tetragonal Pd3AuS4 (P4_2/m, tetragonal) was studied in DFT-r2SCAN, where its modulus of elasticity in shear equals 28 GPa and its elastic modulus (E) equals 79 GPa.